When monoclinic AlCuSTe (space group Cc, #9) is calculated with DFT (LDA), the volume is 22 A^3/atom.